Simulation summary

crystal & theory & remark & result \\
\hline
the reaction SiHI* → SiH* + I* on Co/Si-terminated CoSi(100) & rev-vdW-DF2 & - & Si-I distance in the transition state (breaking bond) 3.62 Å; magnitude of the transition state's imaginary frequency (rigid slab) 26 cm-1; net Bader charge on the adsorbate in the transition state -0.02 e; zero-point correction to the forward barrier 0.04 eV \\
SiBrI* → SiBr* + I* on the Si-terminated (10-11) surface of hexagonal MoSi₂ & rev-vdW-DF2 & the saddle has no imaginary mode on a rigid slab; the barrier may be too low, as DFT didn't follow the whole path & Si-I distance in the transition state (breaking bond) 3.99 Å; net Bader charge on the adsorbate in the transition state -0.39 e; zero-point correction to the forward barrier -0.01 eV \\